DFT results

Formula & Space group & Method & Maximum magnetic moment on an individual atom [Bohr magnetons] & μ$_{0M}$ [T] \\
\hline
Cr1 K1 Mn1 Se2 & Cccm & r2SCAN & 4.00 & 0.00 \\